Calculations on ordered AlAs0.5Sb0.5 (100) (P-4m2) (19.1 Å film) with DFT-LDA yield a CBM depth below vacuum of 4.49 eV.

With r²SCAN+rVV10, we obtain for a nanosheet of SnSb2S2Te2 (R3m) (1 layer) (remark: doubtful) a CBM depth below vacuum of 4.79 eV.

With r²SCAN+D4, we obtain for ordered Cd0.75Zn0.25O (010) (C2/m) (4.9 Å film) a CBM depth below vacuum of 4.62 eV.

Calculations on alpha-quartz silica (10-10) (11.4 Å film) with LAK (remark: doubtful: the cell's symmetry or starting geometry may have kept it from a lower structure) yield a CBM depth below vacuum of 4.57 eV. When SiO2 (phase not stated) is measured, the electron affinity is 0.9 eV.

With WC, we obtain for a nanosheet of PbSnO2 (remark: doubtful) a CBM depth below vacuum of 1.85 eV.

Calculations on S_{Se} in a sheet of germanium selenide (1 in 18) with GGA-PBE yield a CBM depth below vacuum of 3.38 eV.

With HSE06+D3(BJ), we obtain for β-LiAsSe2 (010) (10.8 Å film) a CBM depth below vacuum of 4.17 eV.

Calculations on In3PAs2 (100) (I-4m2) (6.4 Å film) with GGA-PBEsol yield a CBM depth below vacuum of 4.60 eV.

With HSE, we obtain for ZrPtGe (110) (F-43m) (10.8 Å film) a CBM depth below vacuum of 3.73 eV.

Calculations on hexagonal tungsten trioxide (11-20) (P6/mmm) (12.3 Å film) with GGA-PBE yield a CBM depth below vacuum of 6.26 eV. In the lab, WO3 (P21/c) shows an electron affinity of 6.4 eV.

With r²SCAN, we obtain for the (11-20) surface of In3GaN4 (R3m) (8.6 Å film) a CBM depth below vacuum of 4.66 eV.

Calculations on a nanosheet of ZrSn2SeS5 with HSE03 (remark: doubtful) yield a CBM depth below vacuum of 5.45 eV.

With DFT-LDA, we obtain for a sheet of AuBr (P42/ncm) (3 layers) a CBM depth below vacuum of 4.07 eV.

With LDA+U, we obtain for the (100) surface of Bi2NbVO8 (I-4m2) (11.1 Å film) a CBM depth below vacuum of 4.84 eV.

With r²SCAN+D3(BJ), we obtain for a nanosheet of SnZnSe2 (R3m) (2 layers) (remark: doubtful) a CBM depth below vacuum of 3.95 eV.

With PBE+D3(BJ), we obtain for a nanosheet of Sn5GeSi6P12 (remark: doubtful) a CBM depth below vacuum of 4.23 eV.

With r²SCAN, we obtain for wurtzite zinc sulfide (10-10) (P6_3mc) (6.6 Å film) a CBM depth below vacuum of 3.30 eV. When ZnS (phase not stated) is measured, the electron affinity is 4 eV.

With GGA-PBEsol, we obtain for lanthanum orthoantimonate (001) (Pbcn) (7.7 Å film) a CBM depth below vacuum of 4.10 eV.

With GGA-PBE, we obtain for monoclinic indium tantalate (001) (5.2 Å film) a CBM depth below vacuum of 4.28 eV.

With PBEsol+D3, we obtain for a sheet of In2TeSe (P3m1) (2 layers) a CBM depth below vacuum of 4.44 eV.

With PBE+D3(BJ), we obtain for BAlN2 (11-20) (P3m1) (4.3 Å film) a CBM depth below vacuum of 3.08 eV.

Calculations on the (0001) surface of SnO2 (P3221) (10.6 Å film) with DFT-LDA yield a CBM depth below vacuum of 6.16 eV. In the lab, SnO2 (P42/mnm) shows an electron affinity of 4.8 eV.

Calculations on a (001) film of TiO2 (about 14 Å thick, with Se for the outermost O) with SCAN yield a CBM depth below vacuum of 5.06 eV.

Calculations on the (100) surface of Ga5P4Sb (Imm2) (4.0 Å film) with HSE06@PBE yield a CBM depth below vacuum of 3.49 eV.

With GGA-PBEsol, we obtain for Sc2InAl3N6 (10-10) (P31m) (9.8 Å film) a CBM depth below vacuum of 2.28 eV.

Calculations on magnesium tin nitride (11-20) (R3m) (6.8 Å film) with r²SCAN+D3(BJ) yield a CBM depth below vacuum of 4.63 eV.

With rev-vdW-DF2, we obtain for a nanosheet of CdI2-type germanium diiodide (P-3m1) (1 layer) a CBM depth below vacuum of 3.90 eV.

Calculations on scandium oxide (11-20) (R3m) (10.2 Å film) with PW91 yield a CBM depth below vacuum of 1.06 eV.

Calculations on a nanosheet of HfSnS4 (C2/m) (1 layer) with GGA-PBEsol yield a CBM depth below vacuum of 6.29 eV.

With GGA-PBEsol, we obtain for Mg3H2Cl4 (100) (I4/mmm) (10.9 Å film) a CBM depth below vacuum of 3.27 eV.

With GGA-PBEsol, we obtain for Li2GaAlO4 (010) (C2/m) (5.7 Å film) a CBM depth below vacuum of 3.07 eV.

Calculations on TiVO4 (100) (Pmn2_1) (4.4 Å film) with r²SCAN yield a CBM depth below vacuum of 5.43 eV.